First-principles data

compound & case & method & remark & result \\
\hline
reaction Ti(N(CH3)2)3(Cp)* → Ti(N(CH3)2)2(Cp)* + N(CH3)2* on Si-terminated C54-TiSi2(111) precovered with 2.8 (Cp) per nm² & 1.82 nm² cell & RPBE//rev-vdW-DF2 & - & transition-state energy relative to the gas-phase reactant 2.67 eV \\
the reaction Ru(Me-amd)2(CO)2* → Ru(Me-amd)(CO)2* + Me-amd* on Ru(0001) & Me-amd: N,N'-dimethylacetamidinate & rev-vdW-DF2 & this method missed its lab check; DFT didn't follow the whole path & activation energy from the adsorbed reactant 0.33 eV; transition-state energy relative to the gas-phase reactant -4.39 eV \\
cyclo[CH$_{2}$CH$_{2}$CH$_{2}$CHCH]_ads → cyclo[CH$_{2}$CH$_{2}$CHCHCH]_ads + H_ads at the Hf/N-terminated HfN(100) surface & - & harmonic transition-state theory on RPBE//rev-vdW-DF2 & - & lg(k$_{fwd}$/s⁻¹) at 200 °C 4.6; lg(k$_{fwd}$/s⁻¹) at 300 °C 6.1; lg(k$_{fwd}$/s⁻¹) at 400 °C 7.1; log10 of the reverse rate constant in s⁻¹ at 300 °C, per site at unit coverages 4.2; log10 of the reactive uptake coefficient per gas-surface collision at T = 300 °C -10.2 \\
the reaction CH3CH2CH2N(CH3)CH3* → CH3CHCH2N(CH3)CH3* + H* on Al/Cu-terminated θ-CuAl2(101) & - & rev-vdW-DF2 & not checked against measurements & reaction energy at infinite separation of the adsorbed species 0.45 eV \\